Formula; Method; Result
a Σ7 twist (0001) grain boundary in Ru with O in hole 1 and S for its roomy atom; r²SCAN (VASP, on a learned potential's structure, coarse mesh); "segregation energy per point defect -1.67 eV; grain boundary energy (GBE) 0.0500 J/m2"
B in a void of the film (site 3, with 3 Ti, 4 Ge and 1 Si as neighbours) at a contact of amorphous Ti0.50(Si,Ge)0.50 on Si0.5Ge0.5, sample 16; r²SCAN (VASP, relaxed, k points: 4); "segregation energy ΔE_seg vs. bulk 0.09 eV; change in electron Schottky barrier height 0.04 eV; volume expansion caused by the dopant 9.90 Å3"